First-principles data

1. SrPdSi (space group P213), r2SCAN structure: HSE06 + Boltzmann transport with a constant relaxation time (remark: the same calculation in r2SCAN missed its lab check on Hall coefficients for a constant mean free path) ordinary RH at 295 K (low-field limit, negative if electron-like) 13.3 ×10⁻¹⁰ m³/C
2. Sn3Zr5Se (space group P63/mcm), after r2SCAN structural relaxation: LAK + Boltzmann transport with a constant mean free path (remark: the same calculation in r2SCAN missed its lab check; the mean Hall coefficient's sign depends on the scattering that is assumed; so anisotropic that a polycrystal's value can lie far from the mean) initial slope dρ_H/dB of the ordinary Hall resistivity for B ∥ a at 295 K (negative if electron-like) 2.54 ×10⁻¹⁰ m³/C, low-field ordinary RH (295 K, H ∥ c) -9.28 ×10⁻¹⁰ m³/C, ordinary RH at 295 K (low-field limit, directional average, negative if electron-like) -1.40 ×10⁻¹⁰ m³/C
3. AlB2-type ScB2 (space group P6/mmm), after r2SCAN structural relaxation: LAK + Boltzmann transport with a constant relaxation time (remark: the same calculation in r2SCAN missed its lab check on Hall coefficients for a constant mean free path; a component's sign depends on the scattering that is assumed) initial slope dρ_H/dB of the ordinary Hall resistivity for B ∥ a at 295 K (negative if electron-like) 0.922 ×10⁻¹⁰ m³/C, low-field ordinary RH (295 K, H ∥ c) 0.218 ×10⁻¹⁰ m³/C, ordinary RH at 295 K (low-field limit, directional average, negative if electron-like) 0.687 ×10⁻¹⁰ m³/C
4. YBi2Cu2O4Se2 (space group I4/mmm), r2SCAN structure: LAK + Boltzmann transport with a constant relaxation time (remark: the same calculation in r2SCAN missed its lab check on Hall coefficients for a constant mean free path; so anisotropic that a polycrystal's value can lie far from the mean; numerically unsure, as it hardly conducts in one direction) initial slope dρ_H/dB of the ordinary Hall resistivity for B ∥ a at 295 K (negative if electron-like) -5.63 ×10⁻¹⁰ m³/C, low-field ordinary RH (295 K, H ∥ c) 9.58 ×10⁻¹⁰ m³/C, ordinary RH at 295 K (low-field limit, directional average, negative if electron-like) -0.562 ×10⁻¹⁰ m³/C
5. LuRu3B2 (space group P6/mmm), r2SCAN structure: r2SCAN + Boltzmann transport with a constant mean free path (remark: this method missed its lab check; the bands' parts of the mean Hall coefficient nearly cancel, so unequal scattering could change even its sign) initial slope dρ_H/dB of the ordinary Hall resistivity for B ∥ a at 295 K (negative if electron-like) 0.228 ×10⁻¹⁰ m³/C, low-field ordinary RH (295 K, H ∥ c) 1.49 ×10⁻¹⁰ m³/C, ordinary RH at 295 K (low-field limit, directional average, negative if electron-like) 0.647 ×10⁻¹⁰ m³/C
6. RuAl2 (space group I4/mmm), r2SCAN structure: r2SCAN + Boltzmann transport with a constant mean free path (remark: this method missed its lab check; its Fermi surface is small, so slight doping could change this greatly; it has a gap, or nearly one, in some functional, so may be no metal) initial slope dρ_H/dB of the ordinary Hall resistivity for B ∥ a at 295 K (negative if electron-like) 325 ×10⁻¹⁰ m³/C, low-field ordinary RH (295 K, H ∥ c) 71.4 ×10⁻¹⁰ m³/C, ordinary RH at 295 K (low-field limit, directional average, negative if electron-like) 240 ×10⁻¹⁰ m³/C
7. Mo5As4 (space group I4/m), after r2SCAN structural relaxation: LAK + Boltzmann transport with a constant relaxation time (remark: the same calculation in r2SCAN missed its lab check on Hall coefficients for a constant mean free path; a component's sign depends on the scattering that is assumed; so anisotropic that a polycrystal's value can lie far from the mean) initial slope dρ_H/dB of the ordinary Hall resistivity for B ∥ a at 295 K (negative if electron-like) -4.25 ×10⁻¹⁰ m³/C, low-field ordinary RH (295 K, H ∥ c) -0.055 ×10⁻¹⁰ m³/C, ordinary RH at 295 K (low-field limit, directional average, negative if electron-like) -2.85 ×10⁻¹⁰ m³/C
8. Rh2CaB2 (space group Fddd), r2SCAN-optimized geometry with lattice parameters a < b < c: r2SCAN + Boltzmann transport with a constant relaxation time (remark: this method missed its lab check on Hall coefficients for a constant mean free path) initial slope dρ_H/dB of the ordinary Hall resistivity for B ∥ a at 295 K (negative if electron-like) 16.5 ×10⁻¹⁰ m³/C, 295 K ordinary Hall coeff. (low field, B along b, − for electrons, + for holes) 3.17 ×10⁻¹⁰ m³/C, low-field ordinary RH (295 K, H ∥ c) -7.17 ×10⁻¹⁰ m³/C, ordinary RH at 295 K (low-field limit, directional average, negative if electron-like) 4.17 ×10⁻¹⁰ m³/C
9. ReGe2 (space group C2/m), crystal structure from r²SCAN, cell edges b, c, a in order of increasing length: r2SCAN+SOC + Boltzmann transport with a constant relaxation time (remark: the same calculation in r2SCAN missed its lab check on Hall coefficients for a constant mean free path; a component's sign depends on the scattering that is assumed; so anisotropic that a polycrystal's value can lie far from the mean) ordinary RH at 295 K (low-field limit, directional average, negative if electron-like) -4.55 ×10⁻¹⁰ m³/C
10. In2AuCa (space group Cmcm), relaxed using the r2SCAN functional, a the shortest axis and b the longest: r2SCAN + Boltzmann transport with a constant mean free path (remark: this method missed its lab check) initial slope dρ_H/dB of the ordinary Hall resistivity for B ∥ a at 295 K (negative if electron-like) -2.25 ×10⁻¹⁰ m³/C, 295 K ordinary Hall coeff. (low field, B along b, − for electrons, + for holes) 3.01 ×10⁻¹⁰ m³/C, low-field ordinary RH (295 K, H ∥ c) 2.50 ×10⁻¹⁰ m³/C, ordinary RH at 295 K (low-field limit, directional average, negative if electron-like) 1.08 ×10⁻¹⁰ m³/C
11. ZnIr2B2 (space group I4/mmm), after r2SCAN structural relaxation: r2SCAN+SOC + Boltzmann transport with a constant mean free path (remark: the same calculation in r2SCAN missed its lab check; so anisotropic that a polycrystal's value can lie far from the mean) initial slope dρ_H/dB of the ordinary Hall resistivity for B ∥ a at 295 K (negative if electron-like) 33.7 ×10⁻¹⁰ m³/C, low-field ordinary RH (295 K, H ∥ c) -5.07 ×10⁻¹⁰ m³/C, ordinary RH at 295 K (low-field limit, directional average, negative if electron-like) 20.8 ×10⁻¹⁰ m³/C
12. Pt3In7 (space group Im-3m), r2SCAN structure: r2SCAN + Boltzmann transport with a constant relaxation time (remark: this method missed its lab check on Hall coefficients for a constant mean free path; the mean Hall coefficient's sign depends on the scattering that is assumed) ordinary RH at 295 K (low-field limit, negative if electron-like) -1.15 ×10⁻¹⁰ m³/C
13. Au7K4Ge2 (space group R-3m), after r2SCAN structural relaxation: LAK + Boltzmann transport with a constant mean free path (remark: the same calculation in r2SCAN missed its lab check) initial slope dρ_H/dB of the ordinary Hall resistivity for B ∥ a at 295 K (negative if electron-like) -3.87 ×10⁻¹⁰ m³/C, low-field ordinary RH (295 K, H ∥ c) -23.2 ×10⁻¹⁰ m³/C, ordinary RH at 295 K (low-field limit, directional average, negative if electron-like) -10.3 ×10⁻¹⁰ m³/C
14. Cd2PtBa (space group Cmcm), relaxed using the r2SCAN functional, a the shortest axis and b the longest: PBEsol + Boltzmann transport with a constant mean free path (remark: the same calculation in r2SCAN missed its lab check; a component's sign depends on the scattering that is assumed; so anisotropic that a polycrystal's value can lie far from the mean) initial slope dρ_H/dB of the ordinary Hall resistivity for B ∥ a at 295 K (negative if electron-like) 6.11 ×10⁻¹⁰ m³/C, 295 K ordinary Hall coeff. (low field, B along b, − for electrons, + for holes) 0.311 ×10⁻¹⁰ m³/C, low-field ordinary RH (295 K, H ∥ c) -1.78 ×10⁻¹⁰ m³/C, ordinary RH at 295 K (low-field limit, directional average, negative if electron-like) 1.55 ×10⁻¹⁰ m³/C
15. CoTaSi (space group Pnma), DFT-r2SCAN optimised structure, b0 < a0 < c0: PBEsol + Boltzmann transport with a constant relaxation time (remark: the same calculation in r2SCAN missed its lab check on Hall coefficients for a constant mean free path; the mean Hall coefficient's sign depends on the scattering that is assumed) initial slope dρ_H/dB of the ordinary Hall resistivity for B ∥ a at 295 K (negative if electron-like) -40.7 ×10⁻¹⁰ m³/C, 295 K ordinary Hall coeff. (low field, B along b, − for electrons, + for holes) -0.185 ×10⁻¹⁰ m³/C, low-field ordinary RH (295 K, H ∥ c) -3.32 ×10⁻¹⁰ m³/C, ordinary RH at 295 K (low-field limit, directional average, negative if electron-like) -14.7 ×10⁻¹⁰ m³/C